Computed values

crystal	space group	case	theory	net magnetic moment [μB per atom]	lab value
SrRuO3	Pm-3m	on the lattice of SrHfO3	LDA	0.33	unstrained SrRuO3 (orthorhombic perovskite, Pnma): saturation moment per atom 0.28 μB